Calculated properties

r2SCAN+rVV10 predicts that the reaction O-H* + HfCp(NMe2)3 → O-Hf(C5H5)(NMe2)2* + HNMe2 (HfCp(NMe2)3 = (cyclopentadienyl)tris(dimethylamido)hafnium) at a full inhibitor layer of aniline (bound by aniline + OH* → C6H6N* + H2O; 4.2 per nm²) on non-crystalline HfO2 with 6.7 surface OH groups per square nanometer (lateral cell area: 1.19 nm²) (remark: a surface atom is drawn up, over an unknown barrier; an unconfirmed saddle; one patch of a glass that a learned potential made) has a reacting H-N distance at the transition state of 1.03 Å, a reacting Hf-O distance at the transition state of 2.94 Å, a reacting O-H distance at the transition state of 1.97 Å and a reacting Hf-N distance at the transition state of 2.31 Å.